LDA predicts that a (0001)-oriented hcp La surface (No. 194) (8.9 Å thick layer) has a WF of 3.44 eV. As measured, La (A3 (hexagonal), P63/mmc) has a work function of 3.3 eV (thermionic emission). PBE+D3(BJ) predicts that MoTiS<sub>2</sub>Se<sub>2</sub> (No. 187) has a unit cell dimension a of 3.294 Å and a c of 12.05 Å. rev-vdW-DF2 gives an atomically thin sheet of AlFeO<sub>2</sub>Cl<sub>2</sub> (No. 25) (1L) (remark: not the ground state) an electron spin polarization in an energy window around E<sub>F</sub> of -26.86 % and a maximum atom-resolved spin moment of 3.670 μ_B. EAM (force field) predicts that TaTiMo10 (I4/mmm) has a bulk modulus B<sub>0</sub> of 242 GPa.